When a Sr<sub>Hf</sub>-La<sub>Zr</sub> pair in ordered Hf<sub>0.5</sub>Zr<sub>0.5</sub>O<sub>2</sub> (Pc) (polar orthorhombic phase, Hf and Zr in alternate (001) planes, charge 0, spin 1/2, about C1 symmetry, nucleus: Sr with 8 O at 2.31 to 3.11 Å, part of the defect, 5.73 Å from the atom with the most spin) is calculated with r²SCAN on HSE06 geometries (remark: the defect's images may have set the spin's place), the ⁸⁷Sr QCC (eQV_zz/h) is -49.7 MHz and the spin density integrated over the atom's Voronoi cell is 0.000 electrons.